Calculations on tetragonal NaCuGa2Te4 (space group I-42m) with PET-OMat-S (machine-learned potential) yield an elastic stiffness coefficient c44 of 10.67 GPa, a ν_VRH of 0.349, a longitudinal sound velocity vl (polycrystalline) of 3.199 km/s, a transverse sound velocity vt of the polycrystalline aggregate of 1.540 km/s and a Debye temperature derived from elastic moduli of 163.1 K.
Calculations on cubic Sc2GeSe4 (space group Fd-3m) with GAM yield an elastic stiffness coefficient c44 of 9.61 GPa, a ν_VRH of 0.393, a longitudinal sound velocity vl (polycrystalline) of 3.781 km/s, a transverse sound velocity vt of the polycrystalline aggregate of 1.591 km/s and a Debye temperature derived from elastic moduli of 177.9 K.
Calculations on trigonal MgHg3S3Te (space group P3m1) with PET-OMat-S (machine-learned potential) yield an elastic stiffness coefficient c44 of 13.64 GPa, a ν_VRH of 0.349, a longitudinal sound velocity vl (polycrystalline) of 3.194 km/s, a transverse sound velocity vt of the polycrystalline aggregate of 1.540 km/s and a Debye temperature derived from elastic moduli of 169.2 K.
Calculations on BaSrCd2 (space group R3m) with MACE-MPA-0 (machine-learned potential) yield an elastic stiffness coefficient c44 of 8.93 GPa, a ν_VRH of 0.264, a longitudinal sound velocity vl (polycrystalline) of 2.449 km/s, a transverse sound velocity vt of the polycrystalline aggregate of 1.386 km/s and a Debye temperature derived from elastic moduli of 131.0 K.